Simulation summary

copper palladium oxide (CuPd$_4$O$_8$) (R3m) | LDA (remark: doubtful: it includes the strain energy of another functional's geometry) | energy of mixing ΔE$_{mix}$ (reference states: Cu$_5$O$_8$ and Pd$_5$O$_8$, both in space group F$\bar{4}$3m): -3.578 meV per atom